Calculated properties

gaseous InMe(NiPr2), name: (diisopropylamido)(methyl)indium / binary-encounter-Bethe (BEB) theory on G0W0 levels//ωB97X-D3(BJ) (remark: not checked against measurements) / position of the maximum in the electron ionisation cross-section: 72 eV
gaseous S(OH)(OtBu), name: (tert-butoxo)(hydroxo)sulfur / binary-encounter-Bethe (BEB) theory on Hartree-Fock orbitals with an ωB97M-V threshold (remark: not checked against measurements) / position of the maximum in the electron ionisation cross-section: 80 eV
gaseous AlBr2I, name: dibromoiodoaluminium / binary-encounter-Bethe (BEB) theory on G0W0 levels//ωB97X-D3(BJ) (remark: not checked against measurements) / position of the maximum in the electron ionisation cross-section: 57 eV
gaseous InMe(dmp), name: (3-dimethylaminopropyl)(methyl)indium / binary-encounter-Bethe (BEB) theory on G0W0 levels//ωB97X-D3(BJ) (remark: not checked against measurements) / position of the maximum in the electron ionisation cross-section: 72 eV
gaseous SeMePh, name: methyl(phenyl)selenium / binary-encounter-Bethe (BEB) theory on Hartree-Fock orbitals with an ωB97M-V threshold (remark: not checked against measurements) / position of the maximum in the electron ionisation cross-section: 70 eV
gaseous GaMe2(iPr-amd), name: (N,N'-diisopropylacetamidinato)dimethylgallium / binary-encounter-Bethe (BEB) theory on Hartree-Fock orbitals with an ωB97M-V threshold (remark: not checked against measurements) / position of the maximum in the electron ionisation cross-section: 76 eV
gaseous NClBr, name: bromochloronitrogen / binary-encounter-Bethe (BEB) theory on G0W0 levels//ωB97X-D3(BJ) (remark: not checked against measurements) / position of the maximum in the electron ionisation cross-section: 70 eV
gaseous GeH(SiH3), name: hydrido(silyl)germanium / binary-encounter-Bethe (BEB) theory on G0W0 levels//ωB97X-D3(BJ) (remark: not checked against measurements) / position of the maximum in the electron ionisation cross-section: 52 eV
gaseous ZnCl2(OMe2), name: dichloro(dimethyl ether)zinc / binary-encounter-Bethe (BEB) theory on G0W0 levels//ωB97X-D3(BJ) (remark: not checked against measurements) / position of the maximum in the electron ionisation cross-section: 80 eV
gaseous SiH(OH)2, name: hydridodihydroxosilicon / binary-encounter-Bethe (BEB) theory on G0W0 levels//ωB97X-D3(BJ) (remark: not checked against measurements) / position of the maximum in the electron ionisation cross-section: 80 eV
gaseous AlS, name: aluminium monosulfide / binary-encounter-Bethe (BEB) theory on G0W0 levels//ωB97X-D3(BJ) (remark: not checked against measurements) / position of the maximum in the electron ionisation cross-section: 50 eV
gaseous SbMe2(OiPr), name: isopropoxodimethylantimony / binary-encounter-Bethe (BEB) theory on G0W0 levels//ωB97X-D3(BJ) (remark: not checked against measurements) / position of the maximum in the electron ionisation cross-section: 70 eV
gaseous SiF3(NiPr2), name: (diisopropylamino)trifluorosilane / binary-encounter-Bethe (BEB) theory on G0W0 levels//ωB97X-D3(BJ) (remark: not checked against measurements) / position of the maximum in the electron ionisation cross-section: 84 eV
gaseous PCl2(NCO), name: dichloro(isocyanato)phosphine / binary-encounter-Bethe (BEB) theory on G0W0 levels//ωB97X-D3(BJ) (remark: not checked against measurements) / position of the maximum in the electron ionisation cross-section: 76 eV
gaseous Si(nBu)Cl2, name: butyldichlorosilicon / binary-encounter-Bethe (BEB) theory on G0W0 levels//ωB97X-D3(BJ) (remark: not checked against measurements) / position of the maximum in the electron ionisation cross-section: 69 eV
gaseous BrF3, name: bromine trifluoride / binary-encounter-Bethe (BEB) theory on G0W0 levels//ωB97X-D3(BJ) (remark: not checked against measurements) / position of the maximum in the electron ionisation cross-section: 105 eV